formula; space group; case; theory; electron-phonon interaction constant λ
intermetallic HfCu4Cd; F-43m; -; linear response in r2SCAN; 0.07
Zr2TiC3; P-3m1; -; linear response in r2SCAN; 0.22
indium sulfide In3S4; Fd-3m; -; linear response in r2SCAN; 1.47
yttrium scandium sulfide YSc2S3; P-3m1; -; linear response in r2SCAN; 0.80
intermetallic Li5Ca3Zn2; P4/mbm; -; linear response in r2SCAN; 0.40
Zr6Ti12O; R-3m; -; linear response in r2SCAN; 0.636
Hf4N3; R-3m; -; linear response in r2SCAN; 0.55
Sr2ZnGeSi2; Pmm2; spin-orbit: if heavy; linear response in r2SCAN; 0.55
ZrZn2In; P4/mmm; -; linear response in r2SCAN; 0.26
intermetallic Hf4PdAg; P4/mmm; -; linear response in r2SCAN; 0.55
HoRhGe; Pnma; -; linear response in r2SCAN; 0.394
Ti4N5; I4/m; -; linear response in r2SCAN; 0.99